Formula; Space group; System; Theory; Result
CsCd(NO₃)Cl₂; P6₃/mmc; -; r²SCAN+rVV10; "vertical energy gap from the conduction band edge to the next band up 0.09 eV; smallest separation ΔE_min to the next band for near-edge hole states 0.00 eV; lowest hole effective mass in any crystal direction 25.22 m0; maximum eigenvalue of the hole effective-mass tensor 29.42 m0; abs(Ev↑ − Ev↓) 0.00 eV; splitting between the top two valence bands at the VBM 0.00 eV"
scheelite-type europium(II) molybdate; -; -; r2SCAN meta-GGA; total magnetic moment per atom 1.17 μ_B/atom
W2Ir3B5; P-6m2; -; r2SCAN meta-GGA; calculated bandgap 0.00 eV
Hf₈Nb₂₄C₃₁O; Pm-3m; spin-restricted; r2SCAN meta-GGA; average volume per atom 11.6 Å³ per atom